Computed values

According to r2SCAN on r2SCAN+rVV10 geometries, free-standing TiO₂ in the rutile structure (P42/mnm, (110) slab, thickness = 6 cation layers) (2×1 cell, bare, 1 Zn on Ti sites and 1 O vacancy per 38 Å² cell, dopants in the middle layers) (remark: not checked against measurements) has a solution energy (taking up wurtzite ZnO and giving off rutile TiO2) of 1.603 eV per Zn and a vacuum-level step change abs(ΔE_vac(doped) − ΔE_vac(undoped)) of 0.31 eV.

At the LDA on r2SCAN+rVV10 geometries level, a substrate-free ZrO₂ film 6 cation layers thick, cut parallel to the (001) plane of the monoclinic P21/c crystal (bare 2×1 supercell of 54 Å² with 1 Zn substituting for Zr and 1 O vacancy, dopants in cation layer 2 from the surface) (remark: not checked against measurements) shows a doping energy with wurtzite ZnO as Zn reservoir and monoclinic ZrO₂ as product phase of 1.040 eV per Zn and a doping-induced change in the vacuum level difference (dopant-side surface minus opposite surface) of -0.10 eV.

At the LDA on r2SCAN+rVV10 geometries level, a free-standing (001) slab of polar orthorhombic (Pca21) Hf₀.₅Zr₀.₅O₂ with 6 cation layers (P ∥ c, Hf/Zr layer-ordered, 1×2 supercell, passivated by 2 OH⁻ on the +P face and 2 H⁺ on the −P face, 1 Zn_Hf + 1 V_O per 53 Å², dopants in the central layers) (remark: not checked against measurements; the doped film is only metastable; includes a rearrangement of a face) shows a doping energy with wurtzite ZnO as Zn reservoir and monoclinic HfO₂ as product phase of 1.308 eV per Zn.